FeThAsN (P4/nmm, no. 129), absolute temperature 600 K / DFT (r2SCAN) / median MFP of heat-carrying phonons: 20 nm / median speed of heat-carrying phonons: 2.2 km s⁻¹ / median phonon lifetime (heat-carrying modes): 11 ps
MoW$_{3}$ (Immm, no. 71) / DFT (r2SCAN) / root-mean-square displacement of W along one axis at 298 K: 0.047 angstrom / root-mean-square displacement of Mo along one axis at 298 K: 0.047 angstrom